First-principles data

gas-phase dissociative ionization e⁻ + GaMe(CF3) → Ga(CF3)⁺ + CH3 + 2 e⁻
functional: CCSD(T)//ωB97X-D3(BJ)
remark: not checked against measurements
thermochemical threshold Eth(0 K): 9.89 eV

OH⁻ + CoCl₂ fragmentation channel in DEA to gaseous CoCl₂(OH)
functional: B2GP-PLYP-D3(BJ)//ωB97X-D3(BJ)
remark: not checked against measurements
thermochemical threshold Eth(0 K): 0.01 eV